Simulation summary

Rh2O3(II)-type Ga2O3 (+1% biaxial strain in the (100) plane) was studied in DFT-r2SCAN, where its maximum first-shell O–neighbour separation r_max equals 2.098 Å and its (100) out-of-plane strain equals -1.001 %. GaO (space group Immm, No. 71) (at 2 GPa) was studied in DFT-r2SCAN, where its maximum first-shell O–neighbour separation r_max equals 2.075 Å and its ΔV/V0 equals -1.801 %. Within r2SCAN+D3(BJ), CuSiO3 (space group Pmma, No. 51) (remark: not the ground state) is found to have a maximum first-shell O–neighbour separation r_max of 1.661 Å. orthorhombic CuGeO3 (-1% uniaxial strain along [010]) was studied in r2SCAN+D3(BJ) (remark: not the ground state), where its maximum first-shell O–neighbour separation r_max equals 1.927 Å and its mean transverse strain ε_trans equals 0.346 %. alpha-SrSiO3 (space group C2/c, No. 15) (+1.6% biaxial strain in the (100) plane) was studied in DFT-HSE06, where its maximum first-shell O–neighbour separation r_max equals 1.672 Å and its (100) out-of-plane strain equals -1.186 %. HfSnO4 (space group Cmmm) (at 7.5 GPa) was studied in DFT-r2SCAN, where its maximum first-shell O–neighbour separation r_max equals 2.061 Å and its ΔV/V0 equals -3.145 %. Within DFT-r2SCAN, Mg3V2O8 (space group Cmce) (+0.5% biaxial strain in the (100) plane) is found to have a maximum first-shell O–neighbour separation r_max of 1.796 Å and a (100) out-of-plane strain of -0.336 %. Within DFT-r2SCAN, HfGeO4 (space group Cmmm, No. 65) (+3% biaxial strain in the (001) plane) is found to have a maximum first-shell O–neighbour separation r_max of 2.162 Å and a (001) out-of-plane strain of -1.670 %. Cs2OsO2F4 (space group C2/m, No. 12) (+2.4% uniaxial strain along [001]) was studied in DFT-r2SCAN, where its maximum first-shell O–neighbour separation r_max equals 1.737 Å and its mean transverse strain ε_trans equals -0.562 %. Within DFT-r2SCAN, CdSnO3 (space group P21/m, No. 11) (-1.5% uniaxial strain along [010]) is found to have a maximum first-shell O–neighbour separation r_max of 2.266 Å and a mean transverse strain ε_trans of 0.366 %. Rh2O3(II)-type In2O3 (-3% biaxial strain in the (010) plane) was studied in DFT-HSE06, where its maximum first-shell O–neighbour separation r_max equals 2.233 Å and its (010) out-of-plane strain equals 2.624 %. Nb2O5 (space group C2/m, No. 12) (+0.8% uniaxial strain along [100]) was studied in DFT-r2SCAN, where its maximum first-shell O–neighbour separation r_max equals 1.908 Å and its mean transverse strain ε_trans equals -0.030 %. Lu2InSn3O6 (space group C2/m, No. 12) (-2% biaxial strain in the (010) plane) was studied in DFT-r2SCAN, where its maximum first-shell O–neighbour separation r_max equals 2.253 Å and its (010) out-of-plane strain equals 1.770 %. Within DFT-HSE06, K2Li2PtO4 (space group C2/m, No. 12) (+1% uniaxial strain along [001]) is found to have a maximum first-shell O–neighbour separation r_max of 2.067 Å and a mean transverse strain ε_trans of -0.249 %. β-PbO (-0.5% biaxial strain in the (100) plane) was studied in r2SCAN+rVV10, where its maximum first-shell O–neighbour separation r_max equals 2.455 Å and its (100) out-of-plane strain equals 0.284 %. alpha-PbO2 (space group Pbcn) (-1% uniaxial strain along [100]) was studied in DFT-r2SCAN, where its maximum first-shell O–neighbour separation r_max equals 2.230 Å and its mean transverse strain ε_trans equals 0.467 %. Within DFT-HSE06, CoPt3O6 (space group Cmmm, No. 65) (at 8 GPa) (remark: not the ground state) is found to have a maximum first-shell O–neighbour separation r_max of 2.145 Å and a ΔV/V0 of -3.184 %. Te2O3F2 (space group P-1) (+1% biaxial strain in the (001) plane) was studied in r2SCAN+D3(BJ), where its maximum first-shell O–neighbour separation r_max equals 2.129 Å and its (001) out-of-plane strain equals -0.355 %. Within DFT-r2SCAN, CdZn3W4O16 (space group P2, No. 3) (+2% biaxial strain in the (100) plane) (remark: doubtful: two programs disagree under PBEsol) is found to have a maximum first-shell O–neighbour separation r_max of 2.212 Å. Within DFT-HSE06, Ta2O5 (space group Cmmm, No. 65) (+1.2% biaxial strain in the (100) plane) is found to have a maximum first-shell O–neighbour separation r_max of 2.226 Å and a (100) out-of-plane strain of -0.821 %. Within DFT-r2SCAN, KNbO3 (space group Amm2) (+0.8% biaxial strain in the (010) plane) is found to have a maximum first-shell O–neighbour separation r_max of 2.010 Å and a (010) out-of-plane strain of -0.413 %. orthorhombic Cd2SnO4 (+0.75% uniaxial strain along [001]) was studied in DFT-r2SCAN, where its maximum first-shell O–neighbour separation r_max equals 2.444 Å and its mean transverse strain ε_trans equals -0.230 %. Within DFT-r2SCAN, Ca2InSbO6 (space group C2/m) (+1.6% biaxial strain in the (100) plane) is found to have a maximum first-shell O–neighbour separation r_max of 2.447 Å and a (100) out-of-plane strain of -1.187 %. TiO2 (space group Pna21) (+2% uniaxial strain along [010]) was studied in DFT-PBEsol, where its maximum first-shell O–neighbour separation r_max equals 1.806 Å and its mean transverse strain ε_trans equals -0.880 %.